First-principles data

HSE06 predicts that AgHg$_{2}$InSe$_{2}$S$_{2}$ (Cm, No. 8) (remark: doubtful: it includes the strain energy of another functional's geometry) has an energy of mixing from AgHg2InS4 and AgHg2InSe4 in the Cm structure of 12.09 meV/atom.